Calculated properties

According to CCSD(T)-corrected RPA+rSE//r2SCAN+rVV10, HF adsorbed on Si(100)-(2×1), with one Br on each dimer atom (coverage 0.85 per nm², intact) (remark: not checked against measurements) has an adsorption energy (negative if bound) of -0.13 eV.

At the r2SCAN+rVV10//rev-vdW-DF2 level, the cyclic surface species cyclo[CH2CH2CH2CH2CH2] on the mixed aluminum/rhodium-terminated RhAl(110) face (remark: the same calculation in rev-vdW-DF2 missed its lab check) shows an adsorption energy E_ads (negative = bound) of -0.70 eV and a formation energy with CH4(g) and H2(g) as reference states of 3.23 eV.

According to ωB97M-V//r2SCAN+rVV10, Si0.5Ge0.5(100)-(2×1) with H-capped dimers (one H per dimer atom) and adsorbed SOCl2 (0.82 intact molecules per nm²) (remark: not checked against measurements; one random arrangement of the alloy; at best metastable, as a reacted form is lower in r2SCAN+rVV10) has an adsorption energy (negative if bound) of -0.42 eV.

According to rev-vdW-DF2, SiF3CH3 adsorbed on Si-terminated tetragonal MoSi2(112) precovered with 14.5 F per nm² (1.24 nm² cell) (remark: this method missed its lab check on clean surfaces; the surface itself rearranges; the layer rearranges into a lower form than its reference; an adsorbed state may be short-lived; may include a further rebuilding of the surface) has an adsorption energy E_ads (negative = bound) of -0.45 eV and a weakening of adsorption relative to the clean surface (positive if weaker) of -0.14 eV.

According to RPBE-D3//r2SCAN+rVV10, MeCHO adsorbed on dried amorphous SiO2, with strained, exposed Si and 1.4 free OH per nm² (0.69 intact molecules per nm²) (remark: the same calculation in r2SCAN+rVV10 missed its lab check; one small patch, and a learned potential made the glass; the surface is metastable, as it has a lower form; at best metastable, as a reacted form is lower in r2SCAN+rVV10) has an adsorption energy (negative if bound) of -0.94 eV.

According to r2SCAN+rVV10//rev-vdW-DF2, AlI3_ads on copper (111) (remark: the same calculation in rev-vdW-DF2 missed its lab check) has an adsorption energy E_ads (negative = bound) of -2.89 eV and an E_form (ref. Al(s), HI(g), H2(g)) of -5.73 eV.

According to r2SCAN+rVV10//rev-vdW-DF2, Cu(dmap)2 adsorbed on Al-terminated θ-CuAl2(001) precovered with 1.1 dmap per nm² (1.83 nm² cell, dmap: 1-dimethylamino-2-propoxide) (remark: the same calculation in rev-vdW-DF2 missed its lab check on clean surfaces; the surface itself rearranges) has an adsorption energy E_ads (negative = bound) of -4.29 eV and a weakening of adsorption relative to the clean surface (positive if weaker) of 0.33 eV.

According to RPBE//rev-vdW-DF2, NH3 adsorbed on Ni-terminated δ-Ni2Si(100) (axes b < a < c) (remark: the same calculation in rev-vdW-DF2 missed its lab check) has an adsorption energy E_ads (negative = bound) of -0.83 eV.

According to rev-vdW-DF2, adsorbed MoOCl3 on Si-terminated Mo3Si(110) (remark: this method missed its lab check) has an adsorption energy E_ads (negative = bound) of -3.24 eV and an energy of formation from Mo(s), HCl(g), H2O(g) and H2(g) of -3.66 eV.

According to r2SCAN+rVV10//rev-vdW-DF2, Si3H8 adsorbed on Si-terminated C54-TiSi2(111) (remark: the same calculation in rev-vdW-DF2 missed its lab check; some starts fell apart, so it may be short-lived) has an adsorption energy E_ads (negative = bound) of -0.82 eV and a formation energy with SiH4(g) and H2(g) as reference states of -0.64 eV.

At the RPBE//rev-vdW-DF2 level, H-precovered Rh(111) (13.9 H per nm²) with adsorbed H2 (in-plane cell area 1.01 nm²) (remark: the same calculation in rev-vdW-DF2 missed its lab check on clean surfaces) shows an adsorption energy E_ads (negative = bound) of 0.08 eV.

According to RPBE-D3//r2SCAN+rVV10, NH2 adsorbed at the fluorinated (-111) face of monoclinic HfO2, 18.3 F per square nanometre (0.76 intact molecules per nm²) (remark: not checked against measurements; the surface is metastable, as it has a lower form; a bond of the surface opens) has an adsorption energy (negative if bound) of -0.83 eV.